DFT results

## Rh2AgSn2 (P4/mbm)
r²SCAN results
plasma frequency: 4.20 eV
rms Fermi velocity: 6.15 ×10⁵ m/s
resistivity times mean free path: 20.3 ×10⁻¹⁶ Ω m²
lowest plasma frequency: 4.17 eV
highest plasma frequency: 4.22 eV
resistivity times mean free path along best axis: 19.1 ×10⁻¹⁶ Ω m²

## MgPd$_{14}$Ga (P4/mmm, tetragonal)
r²SCAN results
electrons per atom (filled shells, Pd 4d): 9.3
band centre from the Fermi level (filled shells, Pd 4d): -2.55 eV
electrons per atom (filled shells, Ga 4s): 1.2
band centre from the Fermi level (filled shells, Ga 4s): -6.98 eV
electrons per atom (filled shells, Ga 4p): 2.0
band centre from the Fermi level (filled shells, Ga 4p): -3.91 eV